DFT results

Rb2CaHfSe4 [C2/m] (+3.6% uniaxial strain along [100]) was studied in GW (G0W0 from PBE), where its theoretical energy band gap equals 2.05 eV.

Within PBE, Al3NAs2 [I-4m2] is found to have a theoretical energy band gap of 0.19 eV.

ordered PbS0.25Se0.75 [Pmmm] was studied in revPBE, where its theoretical energy band gap equals 0.42 eV.

indium gallium aluminum antimonide (InGa2AlSb4) [Pmm2] was studied in GW (G0W0 from PBE), where its theoretical energy band gap equals 0.70 eV.

Within PBE, thallium palladium chloride (Tl2PdCl4) [P4/mmm] is found to have a theoretical energy band gap of 1.04 eV.

Within RPBE, intermetallic NiCuAl [I4mm] is found to have a theoretical energy band gap of 0.00 eV.

CoNiGeSi [P21] was studied in rev-vdW-DF2, where its theoretical energy band gap equals 0.00 eV.

Within WC, AuAgSe [Pmmm] (at 15 GPa) is found to have a theoretical energy band gap of 0.00 eV.